DFT results

According to DFT (r2SCAN), Mg2CdZn3O6 in Pmmm has a lattice constant a of 3.054 Å, a lattice constant b of 4.386 Å, a lattice constant c of 9.211 Å, a density of 6.099 g/cm³, a mean distance to the nearest neighbour of 2.116 Å and a shortest distance from O to its first shell of neighbours of 2.079 Å. According to DFT (r2SCAN), cubic IrMnCoSi in F-43m has a volume of 12 Å³/atom. According to DFT-PBE, trigonal Ga2AlPAs2 in P3m1 has a theoretical band gap of 0.8 eV. At the DFT-PBEsol level, HfSiC2 in R3m (+1.5% uniaxial strain along [1-100], other dimensions held) shows a hole mass (harmonic mean over directions) of 1.076 m_e. At the PBEsol+D3(BJ) level, CaZnSi2O6 clinopyroxene (remark: doubtful: it includes the strain energy of another functional's geometry) shows an energy of formation of -2.7 eV/atom. At the HSE06@PBE level, hexagonal ordered AlSe0.5S0.5 in P-6m2 shows a theoretical band gap of 1.9 eV. According to DFT-PBE, trigonal Ga5ScN6 in P3m1 has an elastic Debye temperature of 553.9 K. At the DFT (r2SCAN) level, TiNbGeSi3 in C2 (-1% uniaxial strain along [100]) shows a density of states at the Fermi level of 0.250 states/eV per atom.